{"formula": "tetragonal La3PtTe2", "sg": "I4/mmm", "case": "(100) facet, 6.7 Å thick film", "xc": "DFT-r2SCAN", "γ_surf [J/m2]": 0.79}
{"formula": "orthorhombic scandium tantalate", "sg": "Pmn21", "case": "(100) facet, 5.9 Å thick film", "xc": "r²SCAN+rVV10", "VBM depth below vacuum [eV]": 7.21}
{"formula": "tetragonal Fe4NiPt3", "sg": "P4/mmm", "xc": "SOGGA", "remark": "doubtful: it includes the strain energy of another functional's geometry", "formation energy [eV/atom]": -0.14}
{"formula": "K3YB2O6", "sg": "Pnnm", "case": "P substituting for O (site 2 of 2), 1 in 24", "xc": "DFT-r2SCAN", "unit-cell parameter a [angstrom]": 6.934, "length of lattice vector b [angstrom]": 9.381, "lattice parameter c [angstrom]": 5.582, "mean nearest-neighbor distance dNN of the dopant site [angstrom]": 1.887, "relative change in volume per atom [%]": 2.944}
{"formula": "tetragonal MgTaTi", "sg": "P4/nmm", "case": "(110) facet, 9.2 Å thick film", "xc": "DFT-r2SCAN", "workfunction [eV]": 4.17}
{"formula": "trigonal MoNb3V8", "sg": "P3m1", "xc": "DFT-r2SCAN", "unit-cell parameter a [angstrom]": 5.051, "lattice parameter c [angstrom]": 8.059}
{"formula": "zinc-blende InSb", "sg": "F-43m", "case": "Pd substituting for In, 1 in 16", "xc": "DFT (LDA)", "remark": "doubtful: it includes the strain energy of another functional's geometry", "substitutional energy [eV]": 0.56}
{"formula": "orthorhombic Ga5N3S3", "sg": "Pmm2", "xc": "DFT-r2SCAN", "volume [A^3/atom]": 15.1}
{"formula": "trigonal Al3MoN6W2", "sg": "P3m1", "case": "In_Mo defect, 1-in-4 replacement", "xc": "DFT-r2SCAN", "substitutional energy [eV]": 2.57}
{"formula": "triclinic Te8TiWZr2", "sg": "P-1", "case": "Ta_Zr defect, 1-in-6 replacement", "xc": "r²SCAN+rVV10", "mean density of states in a window of roughly ±0.4 eV centred on EF [states/eV per atom]": 0.472}
{"formula": "MnS4Sn", "case": "two-dimensional (2D) nanosheet", "xc": "N12-SX", "VBM depth below vacuum [eV]": 6.87}
{"formula": "monoclinic Ga5Ti5Zn2", "sg": "C2/m", "case": "Ta_Ti defect (next to 6 Ga, 2 Ti and 4 Zn), x_Ta = 20%", "xc": "rMS-RPBEl", "mean density of states in a window of roughly ±0.4 eV centred on EF [states/eV per atom]": 0.535}